DFT results

| compound | case | functional | remark | result |
|---|---|---|---|---|
| 2-atom nickel cluster on the (111) surface of silicon, each top Si atom capped by one H | lowest form found, including any reaction with the surface | HSE06+D3(BJ)//r²SCAN+rVV10 | the same calculation in r2SCAN+rVV10 missed its lab check; an atom lies within the surface; the lowest form lies wholly beneath the top layer; includes the cost of raising sunken adatoms to the surface; it reacts with the surface, and a lower structure may well be missing | −E_form per atom of the adsorbed cluster, relative to isolated adatoms (positive = stable) -0.02 eV |
| Pd_3 cluster on the clean wurtzite ZnO(10-10) surface | lowest form found, unreacted with the surface | r²SCAN+rVV10 | this method missed its lab check | −E_form per atom of the adsorbed cluster, relative to isolated adatoms (positive = stable) 0.66 eV; ΔE for detaching one adatom to infinite separation on the surface 1.30 eV; Eb = (E_slab + n E_atom − E_cluster/slab)/n 2.89 eV |
| a 3-atom Ru cluster on bare monoclinic WO3(001) | lowest form found, unreacted with the surface | rev-vdW-DF2 | the same calculation in r2SCAN+rVV10 missed its lab check | −E_form per atom of the adsorbed cluster, relative to isolated adatoms (positive = stable) 0.75 eV; formation energy per atom relative to the bulk metal 2.81 eV; Eb = (E_slab + n E_atom − E_cluster/slab)/n 4.35 eV |
| 6 Re atoms clustered on an α-cristobalite SiO₂(101) surface having 4.9 single surface hydroxyls (one OH per Si) per nm² | lowest form found, unreacted with the surface | HSE06+D3(BJ)//r²SCAN+rVV10 | the same calculation in r2SCAN+rVV10 missed its lab check; may include a change of the surface itself; rests on an intact structure that is metastable against reacting with the surface | −E_form per atom of the adsorbed cluster, relative to isolated adatoms (positive = stable) 3.53 eV; Eb = (E_slab + n E_atom − E_cluster/slab)/n 3.97 eV; energy to split into supported clusters of 4 and 2 atoms 8.19 eV |